Ga6PAs5 (C2), neutral copper interstitial defect (Cu_i), 36-atom cell, from the pure elements | r2SCAN meta-GGA | defect formation enthalpy ΔHf: 2.39 eV
copper molybdate-III(100) surface, 4.6 Å film | HSEsol (remark: not the ground state) | calculated band-gap energy: 2.05 eV
Ti3AlN2 (P63/mmc), neutral Al vacancy, 48-atom cell, from the pure elements | DFT (PBEsol) | defect formation enthalpy ΔHf: 3.39 eV
In2AgBa2(010) surface (C2/m), 5.2 Å film | DFT (PBEsol) | surface formation energy: 0.60 J/m2